First-principles data

optB86b-vdW run on CdCl6Ge [R-3] finished: effective mass of electrons = 0.47 mₑ
MGGAC run on BrFeN3O3 [P63mc], at 2 GPa (remark: doubtful) finished: effective mass of electrons = 5.19 mₑ
HSE run on N2Si [Pa-3], +2.4% biaxial strain in the (001) plane finished: effective mass of electrons = 0.57 mₑ
r2SCAN+rVV10 run on C2H8MgN2O4S2 [P21/c], at 8 GPa finished: effective mass of electrons = 1.13 mₑ
r²SCAN run on chalcopyrite silver gallium telluride, +1% uniaxial strain along [110], other dimensions held finished: effective mass of electrons = 0.07 mₑ
r2SCAN+rVV10 run on Cl3Si [R-3], -2.4% biaxial strain in the (0001) plane finished: effective mass of electrons = 1.59 mₑ
rSCAN run on MoN3Y [Ama2] (remark: doubtful) finished: effective mass of electrons = 0.69 mₑ
SCAN run on ordered Sc0.5Al1.5BN3 [P3m1], at 10 GPa finished: effective mass of electrons = 0.98 mₑ